Relaxed structures from a DFT study of As on Zn's site in MgZn3Se4 (P-43m)

They can include metastable forms and reference structures, such as a clean host or a free molecule. Learned potentials proposed many of the starting structures, and made any amorphous part.

A periodic cell (AsMg12Se48Zn35, charge -1), relaxed in r2SCAN:
96
Lattice="5.7376 11.4751 5.7376 5.7376 5.7376 -11.4751 -5.7376 11.4751 -5.7376" pbc="T T T"
Se 1.511 15.708 -12.979
Zn 2.32 19.455 -12.062
Zn 2.879 8.66 -11.469
Mg 5.695 11.408 -11.452
Zn 2.885 14.31 -11.495
Mg 0.023 17.143 -11.471
Mg 5.678 22.866 -11.444
Se 4.213 21.36 -10.07
Se 4.245 9.979 -10.025
Se 1.463 12.942 -10.036
Se -1.465 15.683 -10.005
Se 4.295 15.706 -10.024
Se 1.457 18.585 -9.954
Zn 2.883 11.426 -8.709
Zn 5.702 20.129 -8.652
Zn 2.961 22.872 -8.675
Zn 0.019 14.318 -8.626
Zn 5.767 14.308 -8.621
Zn 2.916 17.158 -8.596
Zn 0.02 20.068 -8.624
Zn 5.769 25.776 -8.621
As 6.287 8.21 -8.077
Se 4.26 12.917 -7.256
Se 1.479 9.98 -7.239
Se -1.43 12.908 -7.232
Se 1.485 15.71 -7.213
Se 7.23 15.715 -7.226
Se 4.297 18.648 -7.218
Se 1.488 21.466 -7.231
Se 7.2 21.461 -7.24
Se 4.279 24.398 -7.227
Se 4.111 7.014 -7.069
Se 7.52 10.315 -7.033
Mg 0.032 11.437 -5.766
Zn -2.814 14.34 -5.792
Zn 2.893 14.31 -5.766
Zn 8.629 14.314 -5.756
Mg 0.037 17.204 -5.762
Mg 5.747 17.174 -5.756
Zn 2.889 20.055 -5.778
Mg 5.754 22.933 -5.766
Zn 2.882 25.782 -5.755
Zn 2.822 8.588 -5.728
Mg 5.735 11.519 -5.747
Se -1.368 9.856 -4.355
Se 1.48 7.144 -4.257
Se 4.296 9.975 -4.314
Se -4.04 12.771 -4.341
Se 1.492 12.914 -4.297
Se 7.236 12.936 -4.258
Se -1.434 15.736 -4.301
Se 4.276 15.708 -4.284
Se 10.028 15.718 -4.275
Se 7.207 18.646 -4.303
Se 1.496 18.671 -4.288
Se 4.29 21.451 -4.297
Zn -2.766 17.325 -2.962
Zn 2.895 5.688 -2.871
Zn 0.041 8.529 -2.855
Zn -2.691 11.291 -2.922
Zn 2.898 11.441 -2.904
Zn 0.028 14.328 -2.9
Zn 5.743 14.303 -2.877
Zn 8.559 17.144 -2.909
Zn 2.87 17.177 -2.888
Zn 5.759 20.043 -2.891
Zn 0.064 20.11 -2.889
Zn 2.903 22.927 -2.903
Se 1.474 4.238 -1.473
Se -1.453 7.17 -1.479
Se 4.293 7.183 -1.491
Se 1.499 9.981 -1.497
Se -1.371 12.825 -1.542
Se 4.268 12.909 -1.483
Se 1.469 15.722 -1.478
Se 7.184 15.692 -1.469
Se 4.286 18.63 -1.503
Se -1.379 18.723 -1.486
Se 1.509 21.489 -1.474
Zn 2.901 8.593 -0.037
Mg 0.054 11.432 0.017
Mg 5.758 11.45 -0.029
Zn 2.867 14.312 -0.012
Mg 5.74 17.178 -0.003
Zn 2.864 20.006 -0.045
Mg 0.003 22.94 -0.003
Se 1.48 7.207 1.403
Se 4.293 9.992 1.446
Se 1.469 18.632 1.433
Se 1.483 12.928 1.476
Se 7.216 12.908 1.453
Se 4.278 15.704 1.46
Zn 2.89 11.459 2.856
Zn 5.749 14.299 2.866
Zn 2.874 17.182 2.86
Se 4.271 12.927 4.273

A periodic cell (AsMg12Se48Zn35, charge -2, atomic moments summing to 0.5 μB), relaxed in r2SCAN:
96
Lattice="5.7376 11.4751 5.7376 5.7376 5.7376 -11.4751 -5.7376 11.4751 -5.7376" pbc="T T T"
Se 4.249 12.949 -12.958
Se 1.471 15.785 -13.005
Se 2.238 22.071 -12.619
Zn 2.363 19.612 -11.978
Zn 2.903 8.67 -11.467
Mg 5.673 11.414 -11.482
Zn 2.838 14.374 -11.524
Mg -0.024 17.243 -11.51
Mg 5.725 17.228 -11.485
Mg 5.608 22.909 -11.471
Se 4.299 9.944 -10.014
Se 1.464 12.966 -10.048
Se -1.467 15.732 -10.027
Se 4.274 15.733 -10.033
Se 7.188 18.689 -10.01
Se 4.255 21.395 -9.983
Se 1.462 18.585 -9.918
Zn 2.913 11.423 -8.745
Zn 2.919 22.928 -8.687
Zn -2.823 11.521 -8.643
Zn 5.74 14.315 -8.633
Zn 0.015 14.353 -8.645
Zn 2.916 17.178 -8.572
Zn 5.738 20.148 -8.594
Zn 8.573 22.977 -8.63
Zn 5.724 25.843 -8.635
As 6.086 8.888 -7.365
Se 1.472 10.012 -7.261
Se 4.277 12.897 -7.26
Se -1.428 12.959 -7.244
Se 1.506 15.702 -7.214
Se 7.204 15.727 -7.244
Se 4.3 18.672 -7.201
Se 1.467 21.494 -7.245
Se 7.221 21.5 -7.209
Se 4.253 24.442 -7.237
Se 4.05 7.038 -7.145
Mg 5.778 11.341 -5.896
Zn 2.811 8.566 -5.765
Mg 0.006 11.454 -5.784
Zn -2.912 14.279 -5.771
Zn 2.895 14.277 -5.76
Zn 8.599 14.314 -5.758
Mg 0.045 17.224 -5.809
Mg 5.731 17.173 -5.753
Zn 2.877 20.092 -5.788
Mg 5.737 22.979 -5.78
Se -1.439 15.759 -4.385
Se -1.447 9.952 -4.338
Se 4.251 9.997 -4.309
Se 1.454 12.929 -4.293
Se 7.157 12.923 -4.297
Se -4.273 12.998 -4.276
Se 4.247 15.717 -4.285
Se 9.985 15.755 -4.31
Se 1.485 18.702 -4.312
Se 7.181 18.674 -4.329
Se 4.276 21.493 -4.313
Se 1.425 7.192 -4.248
Zn -2.686 17.433 -3.082
Zn -2.875 11.479 -3.045
Zn 2.865 5.718 -2.894
Zn -0.021 8.594 -2.869
Zn 5.734 8.615 -2.91
Zn 2.869 11.459 -2.907
Zn 5.715 14.291 -2.894
Zn -0.031 14.379 -2.918
Zn 2.846 17.206 -2.892
Zn 8.506 17.152 -2.914
Zn 5.75 20.082 -2.91
Zn 0.104 20.213 -2.926
Se -1.448 12.875 -1.575
Se 1.459 4.266 -1.5
Se 4.269 7.208 -1.507
Se 1.448 10.027 -1.502
Se 4.221 12.942 -1.481
Se 7.128 15.698 -1.479
Se 1.423 15.762 -1.486
Se 4.261 18.671 -1.514
Se -1.328 18.845 -1.536
Se 1.522 21.56 -1.486
Zn 2.878 8.638 -0.072
Mg 5.743 11.497 -0.053
Mg 0.031 0.065 0.021
Zn 2.826 14.36 -0.013
Zn 8.599 14.357 -0.03
Mg 5.718 17.216 -0.012
Zn 2.846 20.057 -0.044
Se 1.455 7.244 1.357
Se 4.276 10.035 1.409
Se 7.2 12.95 1.439
Se 4.24 15.751 1.448
Se 1.426 18.674 1.417
Zn 2.868 11.477 2.838
Zn 5.722 14.344 2.852
Se 4.256 12.939 4.242

A periodic cell (AsMg12Se48Zn35, atomic moments summing to 0.5 μB), relaxed in r2SCAN:
96
Lattice="5.7376 11.4751 5.7376 5.7376 5.7376 -11.4751 -5.7376 11.4751 -5.7376" pbc="T T T"
Zn 2.879 11.469 -14.327
Zn 0.002 14.349 -14.344
Se 1.475 15.755 -12.954
Se 4.269 12.926 -12.913
Mg 0.012 11.473 -11.475
Zn -2.849 14.347 -11.459
Zn 2.86 14.333 -11.479
Mg 0.002 17.216 -11.483
Zn 2.903 8.647 -11.437
Mg 5.702 11.426 -11.432
Zn 2.962 20.097 -11.414
Se 4.291 9.964 -9.968
Se 1.479 12.938 -10.017
Se -1.449 15.739 -9.996
Se 4.271 15.742 -10.024
Se 1.48 18.694 -10.031
Se 4.332 21.507 -9.957
Zn 2.907 11.442 -8.668
Zn 0.026 14.34 -8.634
Zn 5.739 14.337 -8.623
Zn 2.873 17.211 -8.628
Zn 0.007 20.078 -8.624
Zn 5.776 20.086 -8.568
Zn 2.889 22.968 -8.592
As 6.136 8.198 -8.211
Se 1.456 10.021 -7.235
Se -1.436 12.945 -7.239
Se 4.271 12.937 -7.23
Se 1.479 15.745 -7.226
Se 7.209 15.736 -7.221
Se 4.272 18.674 -7.222
Se 10.003 18.689 -7.206
Se 1.472 21.484 -7.225
Se 7.225 21.486 -7.188
Se 4.285 24.432 -7.196
Se 4.033 7.07 -7.066
Se 7.395 10.162 -7.091
Zn 2.876 14.334 -5.763
Zn -2.798 14.408 -5.828
Mg 0.026 17.222 -5.758
Mg 5.731 17.2 -5.753
Zn 2.877 20.081 -5.764
Zn 2.764 8.645 -5.69
Mg 0.004 11.475 -5.748
Mg 5.717 11.513 -5.719
Zn 8.606 14.35 -5.743
Se -4.074 12.824 -4.423
Se -1.41 9.955 -4.278
Se 4.263 9.998 -4.285
Se 1.475 12.94 -4.282
Se 7.217 12.951 -4.262
Se 4.266 15.727 -4.28
Se -1.444 15.757 -4.283
Se 10.001 15.755 -4.259
Se 1.486 18.686 -4.285
Se 7.193 18.68 -4.295
Se 4.268 21.478 -4.283
Se 1.442 7.184 -4.235
Zn 2.881 5.725 -2.875
Zn -2.787 11.399 -2.868
Zn 2.865 11.462 -2.876
Zn 0.014 14.336 -2.877
Zn 5.715 14.325 -2.862
Zn 2.871 17.204 -2.883
Zn 8.502 17.156 -2.894
Zn -2.795 17.298 -2.925
Zn 0.034 20.096 -2.888
Zn 5.733 20.073 -2.885
Zn 2.879 22.956 -2.888
Zn -0.001 8.561 -2.829
Se 1.462 4.282 -1.478
Se 4.28 7.203 -1.482
Se 1.471 9.998 -1.474
Se -1.455 12.943 -1.47
Se 4.255 12.926 -1.469
Se 1.472 15.741 -1.478
Se -1.424 18.715 -1.465
Se 4.27 18.674 -1.479
Se 1.496 21.483 -1.481
Se 7.167 15.695 -1.449
Zn 2.878 8.604 -0.015
Mg 0.018 11.474 0.002
Mg 5.746 11.473 -0.009
Zn 2.867 14.338 -0.004
Mg 0.029 17.223 0.004
Mg 5.726 17.207 0.002
Zn 2.88 20.07 -0.006
Se 1.471 7.208 1.44
Se 4.281 10.003 1.459
Se 1.474 12.943 1.475
Se 7.208 12.945 1.463
Se 4.265 15.736 1.47
Se 1.485 18.689 1.48
Zn 2.883 11.47 2.863
Zn 5.741 14.337 2.865
Mg 5.714 11.45 5.698

A periodic cell (AsMg12Se48Zn35, charge +2, atomic moments summing to 0.7 μB), relaxed in r2SCAN:
96
Lattice="5.7376 11.4751 5.7376 5.7376 5.7376 -11.4751 -5.7376 11.4751 -5.7376" pbc="T T T"
Zn 2.93 17.134 -14.242
Se 4.259 12.937 -12.949
Se 1.457 15.709 -12.935
Se 4.274 24.421 -12.926
Zn 2.89 14.339 -11.455
Mg 0.049 17.178 -11.435
Zn 2.947 19.996 -11.384
Se 4.216 10.027 -10.036
Se 1.463 12.935 -10.019
Se 7.202 12.973 -10.005
Se -1.478 15.742 -10.02
Se 4.277 15.749 -10.005
Se 1.466 18.68 -9.977
Se 4.272 21.496 -10.004
As 5.739 8.608 -8.609
Zn -0.007 14.34 -8.611
Zn 5.75 14.383 -8.591
Zn 2.884 17.198 -8.593
Zn 0.016 20.093 -8.559
Zn 5.73 20.065 -8.61
Zn 2.855 22.946 -8.604
Zn 5.733 25.773 -8.606
Zn 2.801 11.553 -8.519
Se 4.222 7.186 -7.187
Se 1.442 10.008 -7.209
Se 7.253 10.023 -7.187
Se -1.484 12.934 -7.216
Se 4.274 12.972 -7.2
Se 1.464 15.735 -7.215
Se 7.217 15.762 -7.199
Se 4.266 18.685 -7.206
Se 1.48 21.49 -7.192
Se 7.203 21.488 -7.218
Se 4.267 24.401 -7.21
Zn -2.801 14.445 -5.826
Mg 11.431 17.174 -5.778
Zn 8.526 19.982 -5.831
Zn 2.873 25.803 -5.753
Zn 2.801 8.704 -5.659
Mg -0.016 11.489 -5.72
Mg 5.693 11.512 -5.702
Zn 8.589 14.343 -5.746
Zn 2.852 14.364 -5.72
Mg 0.019 17.218 -5.745
Mg 5.719 17.208 -5.743
Zn 2.863 20.073 -5.735
Mg 5.726 22.935 -5.739
Se 1.466 7.204 -4.281
Se -1.489 9.999 -4.276
Se -4.219 12.924 -4.293
Se 1.473 12.943 -4.266
Se 7.214 12.941 -4.275
Se -1.45 15.743 -4.262
Se 4.267 15.747 -4.265
Se 10.019 15.717 -4.272
Se 1.468 18.686 -4.265
Se 7.184 18.688 -4.264
Se 4.254 21.485 -4.271
Se 4.283 10.011 -4.24
Zn 8.537 17.131 -2.961
Zn 2.9 5.768 -2.878
Zn -0.002 8.611 -2.867
Zn 5.727 14.338 -2.879
Zn 0.047 14.353 -2.855
Zn 2.863 17.215 -2.879
Zn -2.793 17.303 -2.947
Zn -0.003 20.078 -2.88
Zn 5.687 20.084 -2.868
Zn 2.843 22.947 -2.886
Zn 2.877 11.499 -2.848
Se 1.463 4.284 -1.509
Se 4.276 7.214 -1.458
Se 1.472 10.009 -1.481
Se -1.448 12.95 -1.467
Se 4.284 12.949 -1.463
Se 1.484 15.75 -1.464
Se 7.208 15.738 -1.472
Se 4.258 18.678 -1.469
Se 1.468 21.479 -1.47
Mg 0.046 5.779 -0.037
Zn 2.877 8.63 -0.008
Mg 0.023 11.468 0.007
Mg 5.739 11.474 0.003
Zn 2.875 14.336 -0.009
Mg 0.012 17.202 -0.005
Mg 5.733 17.214 -0.018
Zn 2.849 20.061 -0.009
Se 4.273 15.745 1.449
Se 4.273 10.006 1.467
Se 7.206 12.949 1.454
Se 1.474 12.954 1.465
Se 1.467 18.667 1.466
Zn 2.863 11.469 2.84
Zn 5.733 14.346 2.826
Zn 2.879 17.199 2.845
Se 4.279 12.94 4.239

A periodic cell (AsMg6Se24Zn17, charge +3), relaxed in HSE06:
48
Lattice="-5.7376 -5.7376 5.7376 -5.7376 5.7376 5.7376 -5.7376 0 -11.4751" pbc="T T T"
Se -7.158 1.542 -7.264
Zn -8.537 -2.72 -5.826
Mg -5.646 -0.017 -5.7
Zn -8.681 3.018 -5.649
Se -7.175 -1.455 -4.284
Se -10.009 1.475 -4.297
Se -10.057 -4.196 -4.211
Se -12.896 -1.516 -4.207
Zn -8.513 0.089 -2.983
As -11.477 -2.857 -2.866
Zn -2.87 -0.032 -2.869
Zn -11.476 2.871 -2.868
Zn -14.439 0.089 -2.755
Zn -5.741 2.86 -2.807
Se -7.169 -4.251 -1.472
Se -10.058 -1.513 -1.527
Se -4.267 -1.47 -1.465
Se -7.23 1.448 -1.445
Se -12.945 1.475 -1.439
Se -10.027 4.236 -1.447
Mg -5.735 -0.017 -0.021
Mg -0.096 -0.017 -0.035
Zn -8.602 2.855 0.033
Zn -8.523 -3.01 0.103
Mg -11.538 0.041 0.065
Se -7.214 -1.461 1.434
Se -10.03 -4.265 1.512
Se -12.949 -1.44 1.514
Se -9.992 1.428 1.456
Se -4.308 1.486 1.472
Se -7.211 4.266 1.465
Zn -2.938 -0.075 2.695
Zn -5.736 -2.877 2.804
Zn -8.607 -0.029 2.868
Zn -11.41 2.86 2.856
Zn -5.804 2.86 2.881
Zn -14.278 -0.074 3.043
Se -7.184 -4.265 4.225
Se -4.268 -1.438 4.224
Se -10.002 -1.46 4.302
Se -7.221 1.426 4.281
Se -4.304 4.284 4.285
Zn -8.696 -3.012 5.628
Mg -5.679 0.04 5.677
Zn -8.612 2.856 5.702
Mg -11.481 -0.017 5.759
Se -9.984 1.448 7.181
Se -7.189 4.235 7.187

A periodic cell (AsMg6Se24Zn17, charge +2, net moment 1 μB), relaxed in HSE06:
48
Lattice="-5.7376 -5.7376 5.7376 -5.7376 5.7376 5.7376 -5.7376 0 -11.4751" pbc="T T T"
Se -7.233 1.455 -7.198
Zn -8.548 -2.786 -5.804
Mg -5.671 -0.028 -5.706
Zn -8.66 2.956 -5.681
Se -9.975 -4.286 -4.291
Se -7.186 -1.47 -4.279
Se -10.009 1.466 -4.283
As -11.474 -2.872 -2.873
Zn -2.868 -0.028 -2.872
Zn -8.533 0.06 -2.946
Zn -11.471 2.874 -2.874
Zn -5.732 2.859 -2.835
Se -7.182 -4.265 -1.473
Se -9.978 -1.46 -1.462
Se -4.264 -1.472 -1.468
Se -12.934 1.466 -1.465
Se -7.214 1.458 -1.458
Se -10.011 4.247 -1.464
Mg -11.511 0.033 0.046
Mg -5.737 -0.015 -0.017
Mg -0.064 -0.029 -0.042
Zn -8.6 2.858 0.016
Zn -8.541 -2.962 0.071
Se -10.016 -4.269 1.491
Se -12.937 -1.466 1.486
Se -7.208 -1.463 1.452
Se -9.995 1.449 1.461
Se -4.292 1.471 1.465
Se -7.209 4.264 1.464
Zn -5.741 -2.878 2.827
Zn -2.924 -0.063 2.757
Zn -8.606 -0.017 2.865
Zn -11.433 2.861 2.866
Zn -5.777 2.858 2.865
Zn -14.286 -0.059 2.968
Se -7.195 -4.269 4.24
Se -4.27 -1.466 4.244
Se -10.005 -1.461 4.28
Se -7.214 1.446 4.271
Se -4.285 4.268 4.269
Zn -8.672 -2.963 5.658
Mg -11.477 -0.014 5.75
Mg -5.697 0.03 5.687
Zn -8.609 2.857 5.713
Se -7.232 -1.464 7.194
Se -9.996 1.458 7.189
Se -7.196 4.245 7.193
Zn -8.674 0.06 8.675

A periodic cell (AsMg6Se24Zn17, charge +1), relaxed in HSE06 with forces of up to 0.17 eV/Å left:
48
Lattice="-5.7376 -5.7376 5.7376 -5.7376 5.7376 5.7376 -5.7376 0 -11.4751" pbc="T T T"
Se -7.285 1.412 -7.144
Zn -8.571 -2.825 -5.764
Mg -5.712 -0.014 -5.699
Zn -8.665 2.915 -5.69
Se -9.957 -4.322 -4.309
Se -7.206 -1.463 -4.257
Se -10.029 1.472 -4.251
As -11.488 -2.858 -2.856
Zn -2.88 -0.008 -2.863
Zn -8.559 0.057 -2.892
Zn -11.486 2.888 -2.859
Zn -5.727 -2.859 -2.848
Se -7.202 -4.259 -1.456
Se -4.278 -1.453 -1.45
Se -12.938 1.471 -1.463
Se -7.199 1.494 -1.456
Se -10.02 4.278 -1.46
Se -9.941 -1.4 -1.4
Mg -11.496 0.042 0.044
Mg -5.75 0.008 0.001
Mg -0.052 -0.014 -0.018
Zn -8.61 2.881 0.011
Zn -8.559 -2.892 0.06
Se -10.01 -4.258 1.478
Se -12.94 -1.469 1.467
Se -1.478 -1.461 1.48
Se -7.201 -1.443 1.489
Se -10.01 1.488 1.477
Se -4.293 1.479 1.474
Se -7.213 4.285 1.47
Zn -2.937 -0.042 2.83
Zn -11.467 -2.858 2.878
Zn -5.76 -2.865 2.874
Zn -14.301 -0.038 2.924
Zn -8.611 0.019 2.877
Zn -5.767 2.878 2.868
Se -7.222 -4.261 4.273
Se -4.295 -1.473 4.29
Se -10.024 -1.439 4.267
Se -7.215 1.483 4.282
Se -4.291 4.278 4.278
Zn -8.671 -2.897 5.693
Mg -5.731 0.037 5.721
Zn -8.619 2.877 5.743
Mg -11.482 0.007 5.753
Se -7.286 -1.41 7.164
Se -10.027 1.486 7.21
Zn -8.668 0.053 8.652

A periodic cell (AsMg6Se24Zn17, net moment 1 μB), relaxed in HSE06 with forces of up to 0.11 eV/Å left:
48
Lattice="-5.7376 -5.7376 5.7376 -5.7376 5.7376 5.7376 -5.7376 0 -11.4751" pbc="T T T"
Se -7.442 1.332 -7.103
Zn -8.567 -2.8 -5.785
Mg -5.741 0.032 -5.759
Zn -8.715 2.917 -5.722
Se -9.882 -4.374 -4.379
Se -7.187 -1.448 -4.271
Se -10.07 1.488 -4.263
Se -12.96 -1.488 -4.219
Zn -5.739 -2.855 -2.857
Zn -2.894 0.008 -2.873
Zn -8.547 0.103 -2.937
Zn -11.505 2.895 -2.859
As -11.122 -3.222 -2.482
Se -7.213 -4.259 -1.471
Se -4.293 -1.442 -1.459
Se -12.963 1.481 -1.49
Se -7.187 1.532 -1.482
Se -10.018 4.295 -1.481
Se -9.835 -1.29 -1.364
Zn -8.542 -2.839 0.048
Mg -5.771 0.026 -0.013
Mg -0.079 0.008 -0.017
Mg -11.505 0.056 0.002
Zn -8.621 2.895 -0.005
Se -10.003 -4.249 1.44
Se -12.915 -1.498 1.422
Se -4.322 1.495 1.446
Se -7.175 -1.431 1.513
Se -1.511 -1.445 1.482
Se -10.019 1.496 1.465
Se -7.224 4.292 1.466
Zn -3.018 -0.048 2.827
Zn -5.769 -2.89 2.903
Zn -11.434 -2.844 2.855
Zn -14.276 -0.058 2.867
Zn -8.616 0.033 2.876
Zn -5.765 2.88 2.873
Se -7.269 -4.251 4.286
Se -4.35 -1.476 4.309
Se -10.021 -1.425 4.266
Se -7.221 1.49 4.287
Mg -11.49 0.017 5.743
Zn -8.634 2.882 5.741
Zn -8.62 -2.796 5.77
Mg -5.824 -0.015 5.789
Se -10.043 1.491 7.208
Zn -8.625 -0.006 8.559
Se -10.062 -1.425 10.001

A periodic cell (AsMg6Se24Zn17, charge -1), relaxed in HSE06:
48
Lattice="-5.7376 -5.7376 5.7376 -5.7376 5.7376 5.7376 -5.7376 0 -11.4751" pbc="T T T"
Se -7.376 1.307 -7.11
Zn -8.6 -2.803 -5.75
Zn -8.681 2.899 -5.791
Mg -5.718 0.003 -5.74
Se -9.841 -4.391 -4.295
Se -7.196 -1.445 -4.259
Se -10.06 1.525 -4.3
Se -4.269 1.404 -4.205
Zn -8.525 0.174 -2.958
Zn -11.495 2.901 -2.856
Zn -5.728 -2.814 -2.84
Zn -2.839 -0.005 -2.796
As -10.961 -3.208 -2.319
Se -12.982 1.512 -1.485
Se -7.138 1.564 -1.473
Se -9.978 4.284 -1.489
Se -4.309 -1.413 -1.407
Se -9.704 -1.099 -1.277
Zn -9.167 -3.427 -0.562
Mg -11.48 0.116 -0.005
Zn -8.605 2.883 0.003
Mg -5.852 -0.014 0.08
Se -12.851 -1.546 1.345
Se -7.302 -1.519 1.449
Se -1.507 -1.438 1.488
Se -10.006 1.532 1.501
Se -4.329 1.497 1.455
Se -7.212 4.294 1.49
Zn -14.182 -0.142 2.809
Zn -8.542 0.005 2.835
Zn -3.006 -0.027 2.842
Zn -11.397 -2.821 2.863
Zn -5.845 -2.763 2.886
Zn -5.745 2.891 2.897
Se -12.881 1.39 4.216
Se -7.242 -4.222 4.327
Se -10.019 -1.388 4.263
Se -4.35 -1.448 4.336
Se -7.23 1.524 4.288
Mg -5.79 -5.689 5.773
Zn -8.642 -2.761 5.773
Mg -11.457 0.022 5.796
Mg -5.859 0.005 5.797
Zn -8.649 2.887 5.756
Se -7.283 -1.436 7.23
Se -10.079 1.56 7.248
Zn -8.64 0.036 8.526
Se -10.054 -1.385 10.013

A periodic cell (AsMg6Se24Zn17, charge -2, net moment 1 μB), relaxed in HSE06:
48
Lattice="-5.7376 -5.7376 5.7376 -5.7376 5.7376 5.7376 -5.7376 0 -11.4751" pbc="T T T"
Se -7.387 1.337 -7.213
Se -10.037 -1.513 -7.128
Mg -5.746 0.083 -5.805
Zn -8.655 2.844 -5.825
Mg -11.453 -5.694 -5.673
Zn -8.609 -2.958 -5.71
Se -7.162 -1.455 -4.343
Se -10.089 1.51 -4.325
Se -10.02 -4.242 -4.239
Se -4.269 1.377 -4.168
Zn -8.453 0.216 -3.072
Zn -5.75 -2.835 -2.884
Zn -11.506 2.897 -2.855
Zn -2.875 -0.052 -2.767
As -11.082 -2.591 -1.711
Se -12.943 1.442 -1.516
Se -7.106 1.642 -1.517
Se -10.003 4.319 -1.511
Se -4.351 -1.463 -1.389
Se -9.234 -0.888 -1.097
Zn -9.118 -3.367 -0.496
Mg -11.415 -0.073 -0.166
Mg -5.944 -0.041 0.031
Zn -8.655 2.871 -0.027
Se -12.904 -1.499 1.339
Se -4.368 1.446 1.41
Se -7.259 -1.553 1.536
Se -1.51 -1.456 1.461
Se -10.058 1.478 1.458
Se -7.245 4.269 1.48
Zn -14.323 -0.028 2.692
Zn -11.387 -2.745 2.812
Zn -3.018 -0.055 2.835
Zn -8.548 0.03 2.825
Zn -5.745 2.867 2.871
Zn -5.813 -2.823 2.956
Se -12.921 1.376 4.184
Se -7.251 -4.292 4.348
Se -10.01 -1.366 4.262
Se -7.216 1.507 4.301
Zn -8.652 -2.807 5.76
Mg -5.842 -0.067 5.777
Mg -11.506 0.013 5.778
Zn -8.663 2.851 5.774
Se -7.239 -1.532 7.215
Se -10.084 1.499 7.257
Zn -8.6 -0.043 8.506
Se -10.053 -1.426 9.987

A periodic cell (AsMg6Se24Zn17, charge -3), relaxed in HSE06 with forces of up to 0.14 eV/Å left:
48
Lattice="-5.7376 -5.7376 5.7376 -5.7376 5.7376 5.7376 -5.7376 0 -11.4751" pbc="T T T"
Se -7.292 1.442 -7.322
Zn -8.563 2.878 -5.874
Zn -8.619 -3.02 -5.758
Mg -5.783 0.109 -5.844
Mg -11.432 5.698 -5.696
Se -7.168 -1.482 -4.412
Se -10.083 1.554 -4.422
Se -10.056 -4.27 -4.308
Se -12.961 -1.595 -4.245
Se -4.336 1.269 -4.079
Zn -8.352 0.346 -3.22
Zn -5.813 -2.877 -2.885
Zn -11.501 2.866 -2.877
Zn -2.928 -0.122 -2.694
As -10.707 -2.319 -1.552
Se -7.251 -4.306 -1.471
Se -12.894 1.391 -1.516
Se -7.049 1.805 -1.542
Se -10.053 4.307 -1.499
Se -4.42 -1.526 -1.348
Se -8.97 -0.58 -1.175
Mg -11.369 -0.242 -0.179
Zn -8.983 -3.115 -0.097
Mg -6.175 -0.105 -0.094
Zn -8.689 2.865 -0.034
Se -12.993 -1.419 1.416
Se -4.448 1.333 1.357
Se -10.096 1.456 1.448
Se -1.535 -1.479 1.459
Se -7.279 4.254 1.504
Se -7.345 -1.634 1.559
Zn -11.349 -2.661 2.733
Zn -14.399 0.044 2.765
Zn -8.596 0.045 2.835
Zn -5.741 2.817 2.822
Zn -2.993 -0.011 2.874
Zn -5.842 -2.91 2.961
Se -4.314 4.269 4.189
Se -4.321 -1.541 4.301
Se -9.989 -1.367 4.286
Se -7.216 1.48 4.298
Se -7.272 -4.348 4.382
Zn -8.687 -2.862 5.805
Mg -5.835 -0.115 5.782
Mg -11.556 -0.011 5.752
Zn -8.689 2.813 5.79
Se -10.099 1.433 7.259
Zn -8.561 -0.071 8.508

A periodic cell (AsMg6Se24Zn17, charge +3), relaxed in DD-RSH-CAM:
48
Lattice="-5.7376 -5.7376 5.7376 -5.7376 5.7376 5.7376 -5.7376 0 -11.4751" pbc="T T T"
Se -7.143 1.547 -7.27
Zn -8.536 -2.721 -5.825
Mg -11.414 0.033 -5.796
Mg -5.642 -0.016 -5.701
Zn -8.682 3.018 -5.65
Se -7.166 -1.448 -4.293
Se -10.01 1.468 -4.303
Se -10.071 -4.193 -4.205
Se -12.89 -1.524 -4.211
Zn -8.513 0.086 -2.983
As -11.477 -2.845 -2.869
Zn -2.87 -0.025 -2.87
Zn -11.476 2.866 -2.868
Zn -14.44 0.086 -2.754
Zn -5.744 2.864 -2.798
Se -7.161 -4.256 -1.469
Se -10.066 -1.523 -1.524
Se -4.268 -1.462 -1.462
Se -7.23 1.439 -1.44
Se -12.943 1.468 -1.433
Se -10.032 4.241 -1.445
Mg -5.736 -0.017 -0.021
Mg -0.1 -0.016 -0.034
Zn -8.603 2.855 0.033
Zn -8.518 -3.013 0.106
Mg -11.541 0.035 0.063
Se -7.211 -1.453 1.428
Se -9.999 1.419 1.448
Se -10.04 -4.263 1.507
Se -12.944 -1.438 1.51
Se -4.316 1.482 1.468
Se -7.21 4.274 1.462
Zn -2.938 -0.071 2.695
Zn -5.733 -2.873 2.796
Zn -8.607 -0.028 2.868
Zn -11.408 2.862 2.854
Zn -5.806 2.862 2.883
Zn -14.277 -0.072 3.041
Se -7.174 -4.263 4.229
Se -4.272 -1.437 4.228
Se -10.005 -1.452 4.309
Se -7.214 1.417 4.29
Se -4.313 4.291 4.293
Zn -8.699 -3.014 5.627
Zn -8.612 2.855 5.702
Mg -11.48 -0.017 5.76
Se -9.985 1.439 7.176
Se -7.184 4.239 7.184
